{"formula": "polar orthorhombic (Pca21) ZrO₂ with Zn on 3.12% of the cation sites and W on 3.12% of the cation sites", "case": "cell relaxed to zero stress, single Zr₃₀ZnWO₆₄ SQS, all units switched together through Pbcm, oxygen penetrating the cation planes", "xc": "DFT-LDA", "remark": "not checked against measurements", "barrier height for polarization switching [meV per formula unit]": 127.7, "energy of the polarization-reversed state with respect to the starting state, for a fixed dopant arrangement [meV per formula unit]": -0.8, "c-axis spontaneous polarization, half the polarization change on switching [μC/cm2]": 67.3}
{"formula": "polar orthorhombic (Pca21) HfO₂ with Al on 6.25% of the cation sites and W on 3.12% of the cation sites", "case": "cell relaxed to zero stress, single Hf₂₉Al₂WO₆₄ SQS, all units switched together through Pbcm, oxygen penetrating the cation planes", "xc": "r2SCAN meta-GGA", "remark": "not checked against measurements", "barrier height for polarization switching [meV per formula unit]": 175.0, "energy of the polarization-reversed state with respect to the starting state, for a fixed dopant arrangement [meV per formula unit]": 6.6, "c-axis spontaneous polarization, half the polarization change on switching [μC/cm2]": 79.7}
{"formula": "w-AlN with Mg at 18.8% of the metal sites and charge-balancing vacancies at 6.25% of the N sites", "case": "σ = 0, Al₃₉Mg₉N₄₅ SQS (one configuration), lowest path found for P reversal of 48 f.u., no constraint on the path", "xc": "r2SCAN meta-GGA", "remark": "not checked against measurements", "barrier height for polarization switching [meV per formula unit]": 67.5}
{"formula": "polar orthorhombic (Pca21) HfO₂ with Al on 12.5% of the cation sites and W on 6.25% of the cation sites", "case": "zero external stress, single Hf₂₆Al₄W₂O₆₄ SQS cell, concerted ferroelectric switching via tetragonal geometry", "xc": "DFT-LDA", "remark": "not checked against measurements; probably an upper bound; the tetragonal structure is distorted", "barrier height for polarization switching [meV per formula unit]": 29.3}